Within optB88-vdW//rev-vdW-DF2, the reaction acac* + N2H4* → Hacac* + NH2NH* on Ru(10-11) (Hacac: acetylacetone (enol), acac: acetylacetonate) (remark: not checked against measurements) is found to have a reaction energy (each species adsorbed separately) of -0.03 eV.
Within r2SCAN+rVV10//rev-vdW-DF2, N₂H₄* + I* → NH₂NH* + HI* on Mo(321) (remark: not checked against measurements) is found to have a reaction energy (each species adsorbed separately) of 1.50 eV.
the reaction OH* → H* + O* on Si-terminated tetragonal MoSi2(112) precovered with 7.3 O per nm² (1.24 nm² cell) was studied in RPBE//rev-vdW-DF2 (remark: not checked against measurements; the surface itself rearranges; the layer rearranges into a lower form than its reference; the layer has a lower arrangement that the search missed; may include a further rebuilding of the surface), where its reaction energy (each species adsorbed separately) equals -1.10 eV.
Within rev-vdW-DF2//r2SCAN+rVV10, the etch step *AlBr + *Br → AlBr2(g) (the Al is an adatom, and takes Br from the terrace) on RuAl(110) with 4.0 bromine atoms per square nanometre on the terrace (1.00 nm² cell) (remark: not checked against measurements; its electronic state is in doubt; r2SCAN+rVV10's magnetism here may be an artefact) is found to have a reaction energy (to the adsorbed product in its lowest form found) of 0.33 eV.
Within rev-vdW-DF2, the surface reaction CH₂C(CH)NH₂(ads) → CH₂C(C)NH₂(ads) + H(ads) on the Mo/N-terminated (001) plane of β-Mo₂N (remark: not checked against measurements; the program warned about an electronic state) is found to have a reaction energy (each species adsorbed separately) of -0.06 eV.
the reaction H2* → 2 H* on Si-terminated CoSi2(111) precovered with 8.1 Cl per nm² (1.12 nm² cell) was studied in RPBE//rev-vdW-DF2 (remark: not checked against measurements; the surface itself rearranges), where its reaction energy (each species adsorbed separately) equals -0.07 eV.
Within RPBE//rev-vdW-DF2, the reaction Al(dmap)I2* → Al(dmap)I* + I* on Al/Ni-terminated NiAl(110) (dmap: 1-dimethylamino-2-propoxide) (remark: this method puts whole depositions too far uphill; a bond is so stretched that an adsorbate may be little more than its pieces) is found to have a reaction energy (each species adsorbed separately) of -0.87 eV.
Within optB88-vdW//rev-vdW-DF2, the decomposition of surface-bound NHNH to 2 surface-bound NH fragments on the Ir(211) facet (remark: not checked against measurements) is found to have a reaction energy (each species adsorbed separately) of -1.07 eV.